1. o-HfO₂ (Pca2₁), Sr on the Hf site next to a vacancy on the O sublattice (SrHf–VO): r2SCAN metastable ε(+/0) − E_v 0.02 eV, metastable ε(2−/3−) − E_v 4.82 eV, metastable ε(3−/4−) − E_v 4.67 eV
2. monoclinic ZrO₂, Mg on the Zr site (MgZr): HSE06 metastable ε(0/−) − E_v 1.71 eV, metastable E_c − ε(0/−) 3.50 eV, metastable ε(−/2−) − E_v 1.00 eV, metastable E_c − ε(−/2−) 4.20 eV